Computed values

a-InGaZnO (In:Ga:Zn = 3:1:2), O atom (bonded to 2 In and 2 Zn; 2.91 Å from the defect) at an O vacancy holding one H (charge -1; as H on metal; the missing O was bonded to 1 In and 2 Zn; nearest metals Zn at 1.8 Å, Zn at 2.0 Å, In at 2.1 Å, In at 3.3 Å and Ga at 3.4 Å)
functional: HSE06 on r²SCAN geometries
remark: such values missed their lab check; a learned potential made the glass; it may ionize in a larger cell; metals trap two of the electrons, and in HSE06 such forms are almost never as stable as charge +1
C_Q (e²qQ/h) of ¹⁷O: 2.78 MHz

a-GaZnO (Ga:Zn = 5:1), O atom (bonded to 3 Ga; 3.79 Å from the defect) at an O vacancy holding two H (charge +2; as one H on metal and a hydroxyl; the missing O was bonded to 3 Ga; nearest metals Ga at 1.6 Å, Ga at 2.6 Å, Ga at 3.0 Å, Ga at 3.3 Å and Ga at 3.3 Å)
functional: r2SCAN
remark: such values missed their lab check; a learned potential made the glass
C_Q (e²qQ/h) of ¹⁷O: 5.01 MHz
asymmetry parameter η of the electric field gradient tensor: 0.23

a-InGaO (In:Ga = 2:1), O atom (bonded to 1 In and 2 Ga; 2.85 Å from the defect) at an O vacancy (charge 0; the missing O was bonded to 3 In and 1 Ga; nearest metals In at 2.0 Å, In at 2.1 Å, In at 2.1 Å, Ga at 2.3 Å and Ga at 4.0 Å)
functional: r2SCAN
remark: such values missed their lab check; a learned potential made the glass; it may ionize in a larger cell
C_Q (e²qQ/h) of ¹⁷O: 4.95 MHz
asymmetry parameter η of the electric field gradient tensor: 0.23

a-InGaZnO (In:Ga:Zn = 5:1:6), O atom (bonded to 3 In and 1 Zn; 2.92 Å from the defect) at an O vacancy holding one H (charge +1; as H on metal; the missing O was bonded to 3 In and 1 Zn; nearest metals Zn at 2.0 Å, In at 2.3 Å, In at 2.4 Å, In at 2.8 Å and In at 2.8 Å)
functional: r2SCAN
remark: such values missed their lab check; a learned potential made the glass
C_Q (e²qQ/h) of ¹⁷O: -2.34 MHz
asymmetry parameter η of the electric field gradient tensor: 0.80

a-InGaZnO (In:Ga:Zn = 1:2:1), O atom (bonded to 1 In and 2 Ga; 3.12 Å from the defect) at an O vacancy holding one H (charge -1; as H on metal; the missing O was bonded to 1 In, 1 Ga and 1 Zn; nearest metals In at 1.6 Å, Zn at 1.9 Å, Ga at 2.1 Å, Ga at 3.1 Å and Ga at 3.3 Å)
functional: HSE06 on r²SCAN geometries
remark: such values missed their lab check; a learned potential made the glass; it may ionize in a larger cell; metals trap two of the electrons, and in HSE06 such forms are almost never as stable as charge +1; includes a lasting rearrangement of the glass
C_Q (e²qQ/h) of ¹⁷O: 5.36 MHz

amorphous-phase Ga₂O₃, O atom (bonded to 3 Ga; 2.94 Å from the defect) at an O vacancy holding two H (charge +2; as one H on metal and a hydroxyl; the missing O was bonded to 3 Ga; nearest metals Ga at 1.8 Å, Ga at 1.9 Å, Ga at 2.3 Å, Ga at 3.0 Å and Ga at 3.7 Å)
functional: HSE06 on r²SCAN geometries
remark: such values missed their lab check; a learned potential made the glass
C_Q (e²qQ/h) of ¹⁷O: 6.35 MHz

a-InGaO (In:Ga = 1:1), O atom (bonded to 3 In at 2.04 to 2.15 Å), no defects, quench #6
functional: LAK on r²SCAN geometries
remark: such values missed their lab check; a learned potential made the glass
C_Q (e²qQ/h) of ¹⁷O: 2.89 MHz

a-InZnO (In:Zn = 5:1), O atom (bonded to 3 In and 1 Zn; 3.36 Å from the defect) at an O vacancy (charge +2; the missing O was bonded to 3 In; nearest metals In at 1.9 Å, In at 2.0 Å, In at 2.2 Å, In at 3.7 Å and In at 3.9 Å)
functional: LAK on r²SCAN geometries
remark: such values missed their lab check; a learned potential made the glass
C_Q (e²qQ/h) of ¹⁷O: -2.36 MHz